First-principles data

| crystal | space group | theory | volume [A^3/atom] |
|---|---|---|---|
| Lu2Pt | Pnma | r2SCAN | 23.1 |
| LaSc$_{3}$Al$_{4}$ | P4/mmm | r2SCAN | 21.1 |